Formula	Symmetry	System	Method	Remark	Result
AgHfInS3(0 1 0)	Cmcm, No. 63	15.0 Å thick film	PBEsol	-	mean nearest-neighbor separation 2.498 Å; extent of the slab's atomic coordinates along the surface normal 12.91 Å; separation of the closest pair of atoms 2.367 Å
MgO3V	Cmcm, No. 63	tungsten replacing vanadium (W_V), substituted fraction x = 1/8	r2SCAN+rVV10	doubtful: it includes the strain energy of another functional's geometry	substitutional energy 3.5 eV
BaCaZn	I4mm	(100) surface, 13.5 Å film	vdW-DF3-opt2	-	density of states within about 0.2 eV of the Fermi energy 1.068 states/eV per atom
Co2Ga3Ni	P4/mmm, No. 123	-	PET-OMat-S (machine-learned potential)	-	incompressibility 163 GPa
N2OZr6(0 0 1)	Pnnm, No. 58	9.7 Å thick film	vdW-DF2	doubtful: it includes the strain energy of another functional's geometry	surface energy σ 1.9 J/m^2
orthorhombic Ba2O4Si	Pnma, No. 62	germanium replacing silicon (Ge_Si), substituted fraction x = 1/4	DD-RSH-CAM	-	calculated widest gap in the density of states around E_F 8.013 eV; calculated E_LUMO − E_HOMO 8.013 eV
ordered PbSn2S1.5Se1.5(1 1 0)	P2/m, No. 10	10.8 Å thick film	LDA	-	ionization energy 4.9 eV
S4Sc3	Cmmm, No. 65	bismuth replacing scandium (Bi_Sc) (site 2 of 2), substituted fraction x = 1/12	LDA	-	density of states within about 0.4 eV of the Fermi energy 0.329 states/eV per atom
η-Fe5Si3	-	gold replacing silicon (Au_Si), substituted fraction x = 1/12	HSEsol	-	density of states within about 0.4 eV of the Fermi energy 0.258 states/eV per atom; spin polarization ratio near the Fermi energy -36.99 %; cell spin magnetic moment 47.6 Bohr magnetons; largest local spin magnetic moment μ_spin 3.118 Bohr magnetons
Cd2Zn25	C2/m, No. 12	closely spaced dopants	HSEsol	doubtful: it includes the strain energy of another functional's geometry	energy change ΔE on forming the pair from isolated defects 0.032 eV
Au3La3Mg2Sn(0 1 0)	Amm2, No. 38	19.6 Å thick film	vdW-DF-cx	doubtful: it includes the strain energy of another functional's geometry	surface energy σ 1.5 J/m^2
CdHfF6	-	(001) film, about 8 Å thick, with Cl for the outermost F	HSE06	-	ionization energy 9.3 eV
AsIn3SSe2(1 0 0)	Pmn21, No. 31	4.1 Å thick film	PBEsol	-	ionization energy 5.6 eV
NaMgAsO4	I-4	Ge substituting for As, 1 in 5	PBEsol	-	cell spin magnetic moment 1 Bohr magnetons; largest local spin magnetic moment μ_spin 0.205 Bohr magnetons
Cr3Ta13	Amm2, No. 38	-	r2SCAN	-	lattice parameter a 6.455 Å; b-axis lattice constant 9.023 Å; unit cell dimension c 9.264 Å
β-LiPb	Pm-3m, No. 221	silver replacing lead (Ag_Pb), substituted fraction x = 1/16	PBEsol	doubtful	substitutional energy 0.3 eV
Cr3Rh4	I4/mmm	-	PET-OMat-S (machine-learned potential)	-	ΔH_f 0.0 eV/atom
AgIn3Ti12	P4/mmm, No. 123	cadmium replacing indium (Cd_In) (site 2 of 2), substituted fraction x = 1/6	vdW-DF-C09	doubtful: it includes the strain energy of another functional's geometry	substitutional energy 0.5 eV
ordered Hf0.25Zr0.5Ti0.25Te2	P2/m, No. 10	antimony replacing tellurium (Sb_Te) (next to 1 Ti and 2 Zr), substituted fraction x = 1/16	r2SCAN	doubtful: it includes the strain energy of another functional's geometry	substitutional energy 1.4 eV
MgAs2	-	(001) film, about 8 Å thick, with P for the outermost As	PBEsol	-	E_vac − E_CBM 3.7 eV
Sc6BiSe3	P21/m	-	optB88-vdW	doubtful: it includes the strain energy of another functional's geometry	ΔH_f -1.1 eV/atom
delafossite AgAlO2	R-3m	Cr substituting for Ag, 25% Cr	TASK	-	cell spin magnetic moment 5 Bohr magnetons; largest local spin magnetic moment μ_spin 3.802 Bohr magnetons
Ba5Ag3	Fmmm	-	HISS	-	density of states within about 0.4 eV of the Fermi energy 0.781 states/eV per atom
Sc2TiO5	Cmcm	(001) surface, 10.0 Å film	LDA	-	E_vac − E_CBM 4.2 eV